Simulation summary

formula; space group; system; theory; result; observed
orthorhombic N1 P1 Ru1; Pmn2_1; ordered variant in Pm; GGA-PBEsol; V/N 11 Å^3/atom; -
trigonal Cu1 In1 O5 Sc2; P3m1; -; r2SCAN+rVV10; "cell parameter a 3.253 Å; unit-cell parameter c 11.94 Å; mass per unit volume 5.287 g/cc; mean nearest-neighbour distance 2.089 Å"; -
rhombohedral C4 Cr1 Ta2 Zr1; R3m; -; GGA-PBEsol; V/N 11 Å^3/atom; -
NaTaF6; P42/mcm; -; HSE; "calculated minimum vertical band gap 8.489 eV; hole effective mass mh* harmonically averaged over directions 4.885 m0; stiffness matrix element C11 47.25 GPa; stiffness matrix element C12 15.14 GPa; stiffness matrix element C13 13.66 GPa; stiffness matrix element C33 38.53 GPa"; -
rhombohedral Al2 C1 Ga1; R-3m; -; HSE; calculated E_gap 0.0 eV; -
monoclinic Cd1 Pb1 Rb4 Sn1 Zn1; Cm; -; MACE-MPA-0 (machine-learned potential); heat of formation -0.1 eV per atom; -
Cd3HgTe4; Pc; -; r²SCAN; V/N 35 Å^3/atom; -
rhombohedral Al1 Ga1 O2 Zr12; R-3; under biaxial strain of +1.5% in the (0001) plane; SevenNet-l3i5 (machine-learned potential); V/N 20 Å^3/atom; -
orthorhombic Bi1 Ga1 La1 P1; C222_1; -; WC; calculated E_gap 0.0 eV; -
NaIF; I4/mmm; -; WC; heat of formation -1.9 eV per atom; -
CH4N2Se; Pmc21; +3.6% shear strain between [100] and [001]; HSE06+D3; "calculated minimum vertical band gap 4.042 eV; hole effective mass mh* harmonically averaged over directions 1.130 m0; E_strain 0.004 meV/atom; tangential stress 0.017 GPa"; -
tetragonal H5 Na2 Sc1; P4/mmm; -; HSE; average electron effective mass 0.80 m0; -
rhombohedral C3H12AlN; R3m; +3.6% biaxial strain in (11-20), no Poisson relaxation; r2SCAN+D3(BJ); average electron effective mass 1.61 m0; -
monoclinic ordered GeSe0.25Te0.75; Pm; at a pressure of 4 GPa; GGA-PBEsol; V/N 23 Å^3/atom; -
cubic ordered Sn0.5Ge0.5Se; Fd-3m; -; GGA-PBEsol; V/N 24 Å^3/atom; -
Pb5Se4Te; R3m; -; SevenNet-0 (machine-learned potential); V/N 36 Å^3/atom; -
tetragonal Ca1 Co1 Sb2; P4/nmm; at a pressure of 6 GPa; PET-OMat-S (machine-learned potential); V/N 21 Å^3/atom; -
tetragonal Ca2 Rh1; I4/mmm; -; OFR2; density of states within about 0.2 eV of the Fermi energy 0.528 states/eV per atom; -
rhombohedral Cr1 Cs1 Te2; R3m; under biaxial strain of +1% in the (0001) plane; GGA-PBEsol; εzz (z normal to the (0001) plane) -0.635 %; -
tetragonal Ru1 Si2; P4/mmm; -; OFR2; heat of formation -0.4 eV per atom; Ru1 Si2 (phase not stated): formation enthalpy -16 kcal/mol (298 K)
cubic Re3 Si1; Fm-3m; -; LDA (VWN); "density of states within about 0.2 eV of the Fermi energy 0.806 states/eV per atom; Fermi velocity averaged over the Fermi surface 3.878 10⁵ m/s"; -
triclinic C10H5Cl2NO2; P-1; -; LDA; calculated minimum vertical band gap 2.814 eV; -
cubic Bi1 Rh1 Se1; P2_13; at a pressure of 6 GPa; B3PW91; calculated E_gap 1.4 eV; -
orthorhombic Hg3 Mg1 S2 Se2; Fmm2; -; HSE; calculated E_gap 1.0 eV; -